First-principles data

pair of bare W(110) and, as its reference, amorphous SiO₂ with 4.1 OH/nm², initial uptake of HfCl4 after the inhibitor acetic acid (100 Pa; a full layer wherever it stays), precursor supplied at 10 Pa | transition-state theory on rev-vdW-DF2//r2SCAN+rVV10 (no better than guessing on published processes) (remark: this method missed its lab check on sticking probabilities; first steps on ideal surfaces, not a film's selectivity; one patch of a glass that a learned potential made; the limits are for a further step that takes 1 s or no time; the slab has a lower form; this approach missed its lab check on selectivity; uptake on SiO2 may be too low; uptake on W(110) is rough) | lower limit of log_10[R_uptake(W(110))/R_uptake(SiO₂)] at 150 °C -20.1 | upper limit of log10(R_W(110)/R_SiO₂) for uptake at 150 °C -12.7